Computed values

r²SCAN run on SrPdAgSb2 (space group P4/nmm) finished: bulk modulus = 70 GPa
r²SCAN run on orthorhombic Y3Ni2 (space group Cmmm) finished: calculated band gap = 0.00 eV